Calculated properties

## ordered BaZnGe0.5Sn0.5 (space group P-6m2), Ga dopant on a Sn site, 1/4 substitution
HSE12s results
remark: doubtful: the average over energy may be far from the value at the Fermi level itself, and can even change the other way
D(E) averaged from about 0.4 eV below to about 0.4 eV above EF: 0.265 states/eV per atom

## WPt12 intermetallic (space group Im-3), (001) surface plane, 3.7 Å slab
EAM (force field) results
E_surf: 2.62 J/m^2

## TiIr2In (space group I4/mmm), neutral In-on-Ti antisite, 32-atom cell, from the pure elements
DFT (PBEsol) results
formation energy: 2.22 eV

## AgAlSeS (space group I2_12_12_1)
HSE06 hybrid DFT results
remark: doubtful: the cell and its end members may not have kept one structure
mixing energy relative to AgAlS2 and AgAlSe2 in the I-42d structure: 5.632 meV per atom